Calculated properties

We ran DFT (PBE) on Cr1 Pt1 S4 (P2/m) (uniaxial strain ε = -1.5% along [001]) and found that its near-Fermi-level density of states (DOS, window half-width ≈ 0.2 eV) is 0.438 states/eV per atom, its spin polarization near E$_F$ is 31.32 % and its highest spin moment of any atom is 2.925 μ_B.
When Sn2NiB2O6 (P21/c) is calculated with PBE+U, the volume per atom is 13.2 Å3/atom.
We ran RPBE on Cu2 Mo1 S6 Sn1 (R3) (remark: doubtful: it includes the strain energy of another functional's geometry) and found that its enthalpy of formation is -0.21 eV per atom.
When K3 Nb2 O9 Ta1 (Cm) ((100) in-plane biaxial strain of -1%) is calculated with DFT (PBEsol), the average electron effective mass is 0.43 m_e.
We ran DFT (PBE) on As2 Ga2 In1 Sb1 (P3m1) and found that its volume per atom is 27.8 Å3/atom.
Experiment gives Ga2S3 (Cc) a band gap of 3.4 eV. We ran PBEsol+D3(BJ) on Ga2S3 (R-3c) and found that its computed direct band gap is 0.793 eV.
We ran GFN1-xTB (tight binding) on ordered Sn$_{0.2}$Si$_{0.8}$C (R3m) and found that its polycrystalline transverse sound velocity is 5.421 km/s and its Debye temperature from elastic constants is 790.0 K.
We ran HSE06@PBE on Al3 As1 In3 Sb5 (Pmm2) ((001) in-plane biaxial strain of +2%) and found that its computed bandgap is 0.88 eV.